DFT results

Task: estimate the HSE06-D3(BJ)//r2SCAN+rVV10 result for the reaction O-Zr(NEtMe)(OH)2* + H2O → O-Zr(OH)3* + HNEtMe (co-reactant's ligand exchange; following O-H* + Zr(NEtMe)4 → O-Zr(NEtMe)3* + HNEtMe and then O-Zr(NEtMe)3* + H2O → O-Zr(NEtMe)2(OH)* + HNEtMe and then O-Zr(NEtMe)2(OH)* + H2O → O-Zr(NEtMe)(OH)2* + HNEtMe; the grafted Zr is bonded to one O and one OH of the surface) on α-cristobalite SiO2(101) surface with 4.9 single silanol groups/nm² (A_cell = 1.63 nm²) (remark: not checked against measurements).
Answer: adsorption energy before reaction (negative if bound) -0.60 eV, reaction energy (from the separated reactants to the separated products) -0.49 eV, reaction energy (from the separated reactants to the adsorbed products, before desorption) -1.49 eV and desorption energy of the gaseous product 1.00 eV

Q: What does HSE06-D3(BJ)//r2SCAN+rVV10 with a ωB97M-V cluster correction give for the etch step (*Ge)GeCl3 + Cl(g) → *Ge• + GeCl4(g) (Cl• breaking the last Ge-Ge back bond; once the site has reacted with 2 HCl) on H-terminated Ge(111) with one H per top-layer Ge atom (1.25 nm² slab cell) (remark: not checked against measurements; without the halogen atom's spin-orbit coupling)?
A: The adsorption energy before reaction (negative if bound) is -0.24 eV.